Computed values

compound & space group & system & functional & remark & result \\
\hline
Au2Al & Cmc21 & (010) surface, 8.8 Å film & GAM & - & N(E) within ~0.2 eV of E$_{F}$ 0.299 states/eV per atom \\
Au$_{8}$Cu & I4/mmm & - & hybrid DFT (HSE06) & - & N(E) within ~0.2 eV of E$_{F}$ 0.222 states/eV per atom \\
Sc$_{2}$HfRu$_{3}$ & P4/mmm & - & DFT (r2SCAN) & - & N(E) within ~0.2 eV of E$_{F}$ 0.546 states/eV per atom \\
Y2CuTe & Cmcm & (001) surface, 8.7 Å film & WC & - & N(E) within ~0.2 eV of E$_{F}$ 0.845 states/eV per atom \\
Zr$_{3}$CoAl$_{3}$Sn$_{2}$(10$\bar{1}$0) surface & P$\bar{6}$2m & 18.1 Å thick layer & DFT (r2SCAN) & - & N(E) within ~0.2 eV of E$_{F}$ 0.389 states/eV per atom; spin polarisation near the Fermi level 6.81 %; max. atomic spin moment m$_{s}$ 1.076 μB \\
Zr6Ru5Pd & Immm & (001) surface, 6.9 Å film & WC & - & N(E) within ~0.2 eV of E$_{F}$ 0.784 states/eV per atom \\
Hf$_{5}$Ru$_{4}$Ni & P4/mmm & - & GAM & - & N(E) within ~0.2 eV of E$_{F}$ 0.594 states/eV per atom \\
tetragonal GeP(1 1 0) surface & - & 10.0 Å thick layer & BEEF-vdW & - & N(E) within ~0.2 eV of E$_{F}$ 0.350 states/eV per atom \\
Zr$_{2}$NbBi(1 1 0) surface & P4/mmm & 10.4 Å thick layer & DFT-PBEsol & - & N(E) within ~0.2 eV of E$_{F}$ 0.845 states/eV per atom \\
PtSn$_{2}$(0 1 0) surface & P2$_{1}$/c & 6.6 Å thick layer & HISS & - & N(E) within ~0.2 eV of E$_{F}$ 0.410 states/eV per atom \\
IrCo$_{2}$(1 0 0) surface & C2/m & 8.9 Å thick layer & DFT (r2SCAN) & - & N(E) within ~0.2 eV of E$_{F}$ 0.907 states/eV per atom; spin polarisation near the Fermi level -43.66 %; max. atomic spin moment m$_{s}$ 2.099 μB \\
Co$_{2}$AlSi$_{2}$(10$\bar{1}$0) surface & P$\bar{3}$m1 & 6.7 Å thick layer & DFT-PBEsol & - & N(E) within ~0.2 eV of E$_{F}$ 0.505 states/eV per atom \\
Au$_{5}$Ag$_{2}$In$_{3}$(0 0 1) surface & C2/c & 5.2 Å thick layer & hybrid DFT (HSE06) & doubtful & N(E) within ~0.2 eV of E$_{F}$ 0.274 states/eV per atom \\
Au3Sn2Sb & C2/c & (100) surface, 10.2 Å film & hybrid DFT (HSE06) & - & N(E) within ~0.2 eV of E$_{F}$ 0.266 states/eV per atom \\
CaMgIn & P$\bar{6}$2m & - & r2SCAN+SOC & doubtful & N(E) within ~0.2 eV of E$_{F}$ 0.517 states/eV per atom \\
Mg$_{4}$Pt$_{2}$InAl(11$\bar{2}$0) surface & P$\bar{6}$m2 & 4.5 Å thick layer & hybrid DFT (HSE06) & - & N(E) within ~0.2 eV of E$_{F}$ 0.546 states/eV per atom \\